First-principles data

Ca–Te pair (neutral atoms, isolated), lowest-energy electronic solution found, vs. two non-interacting atoms by scalar-relativistic Hartree-Fock (remark: not checked against measurements) => interaction potential at an internuclear distance of 2 Å 4.845 eV, interaction potential at an internuclear distance of 2.2 Å 1.389 eV, interaction potential at an internuclear distance of 2.4 Å -0.277 eV
F–La pair (neutral atoms, isolated), lowest-energy electronic solution found, vs. two non-interacting atoms by scalar-relativistic r2SCAN (remark: not checked against measurements; the basis may hold a barely bound electron too tightly) => interaction potential at an internuclear distance of 0.35 Å 2541.2 eV